Simulation summary

ZrNi15Si4 (P4/mmm); r²SCAN; Im ε_inter at ħω = 3 eV: 12; Im ε_inter at ħω = 5 eV: 8.5
orthorhombic Sr2InBi2 (Cmc21); r²SCAN+rVV10; Im ε_inter at ħω = 3 eV: 16; Im ε_inter at ħω = 5 eV: 5.4
Pt2IrTe6 (C2/m); r²SCAN+rVV10; Im ε_inter at ħω = 0.5 eV: 25; Im ε_inter at ħω = 0.75 eV: 16; Im ε_inter at ħω = 1 eV: 15; Im ε_inter at ħω = 1.25 eV: 19; Im ε_inter at ħω = 1.5 eV: 16; Im ε_inter at ħω = 2 eV: 17
orthorhombic ScZn3 (Pnma); r²SCAN; Im ε_inter at ħω = 0.5 eV: 60; Im ε_inter at ħω = 0.75 eV: 38; Im ε_inter at ħω = 1 eV: 34; Im ε_inter at ħω = 1.25 eV: 36; Im ε_inter at ħω = 1.5 eV: 29; Im ε_inter at ħω = 2 eV: 23